First-principles data

Crystal	Symmetry	Case	Method	Electron affinity [eV]
BaAg2SiS2Te2	C2	(100) surface, 7.1 Å film	PBEsol	3.5